DFT results

- aqueous [TeO2(OH)4]²⁻, octahedral, singlet: ωB97M-V/SMD//B3LYP-D4 with no outer waters Wiberg bond order, Te–oxo (minimum) 0.83, highest Te–oxo Wiberg bond order 0.87, Wiberg bond index (WBI) between Te and the hydroxo ligand 0.49